compound, symmetry, method, remark, result
CaSc2Rh3, #123, r²SCAN, -, calcium electric field gradient (Vzz) -1.46 ×10²¹ V/m²; asymmetry parameter η of the Ca EFG tensor 0.00; absolute value of the nuclear quadrupole coupling constant of calcium 1.44 MHz; highest ν_NQR(Ca) 0.308 MHz; scandium electric field gradient (Vzz) 0.38 ×10²¹ V/m²; asymmetry parameter η of the Sc EFG tensor 0.00
CsScAmSe5, #63, r²SCAN+rVV10, -, DOS at EF 0.33 per eV per atom
MnPd5P, #123, r²SCAN, -, 400–700 nm absorption cross section per volume of a sphere in water in the small-particle limit 15 μm²/μm³; 700–1350 nm absorption cross section per volume of a sphere in water in the small-particle limit 4.7 μm²/μm³
tin(II) sulfide, #87, r²SCAN+rVV10, -, tin electric field gradient (Vzz) -15.8 ×10²¹ V/m²; asymmetry parameter η of the Sn EFG tensor 0.68; sulfur electric field gradient (Vzz) -5.74 ×10²¹ V/m²; asymmetry parameter η of the S EFG tensor 0.24; absolute value of the nuclear quadrupole coupling constant of sulfur 9.63 MHz; highest ν_NQR(S) 4.86 MHz
La2Ni4GeSi3, #115, r²SCAN, -, unscreened free-carrier plasma energy ħω_p 4.33 eV; smallest principal Drude plasma energy ħω_p 2.97 eV; lowest-energy plasmon 15.28 eV; opaque-surface solar absorptance α_sol 44 %; visible transmittance T_vis at a film thickness of 10 nm 34 %; spectral width of the indefinite-permittivity range 0.00 eV
RbVF4, C2/c, HSE, -, largest sphere-integrated V moment magnitude 1.52 Bohr magnetons
Sc2Zr2Co2In5, P2/m, r²SCAN, "metallic, and in good metals electrons carry most of the heat", bulk-to-shear modulus ratio 1.76; longitudinal speed of sound 4.59 km/s; speed of sound (transverse waves) 2.61 km/s; average sound speed v_avg 2.90 km/s; θD 317 K; minimum lattice thermal conductivity 0.73 W/m·K
KScPuBr6, #163, r²SCAN+rVV10, -, magnitude of ms(Sc) with SOC 0.28 Bohr magnetons; magnitude of ms(Pu) with SOC 5.13 Bohr magnetons; total spin magnetic moment with spin-orbit coupling 5.86 μB per formula unit
C6H12Ga4O18P6, #2, r²SCAN+rVV10, -, minimum hydrogen–carbon bond distance d_min 1.09 Å; minimum phosphorus–oxygen bond distance d_min 1.51 Å; minimum gallium–oxygen bond distance d_min 1.80 Å
Y6Rh5Ga, #71, r²SCAN, -, imaginary part of the interband dielectric function at 3 eV 9.4; imaginary part of the interband dielectric function at 5 eV 9.8
Zr3AuZn3, #44, r²SCAN, -, dNN(Zn–Zn) 2.51 Å; minimum gold–zinc bond distance d_min 2.56 Å; minimum zirconium–zinc bond distance d_min 2.88 Å
ZnInTiF6, #15, r²SCAN+U, -, electron density-of-states effective mass 23 m_0; 300 K effective density of conduction-band states NC 2.7e+21 cm^-3; energy difference from the first conduction band to the next with the same spin 0.00 eV; energy separation to the opposite-spin conduction band minimum 0.60 eV; hole effective mass mp* 35 m_0; hole density-of-states effective mass 16 m_0
NaCeSn2Cl8, #2, r²SCAN+U, -, convex hull distance ΔE_hull 51 meV atom⁻¹; mass per unit volume 3.11 g/cm^3
Rh2CuSb, #139, r²SCAN, -, spectral width of the indefinite-permittivity range 0.00 eV; average interband dielectric loss factor ε″ over the 800–2500 nm band 16
Hf6FeGe2, #189, r²SCAN, -, m(Fe) 1.95 Bohr magnetons
ScHf5C6, C2/m, r²SCAN, -, minimum hafnium–carbon bond distance d_min 2.30 Å; minimum scandium–carbon bond distance d_min 2.34 Å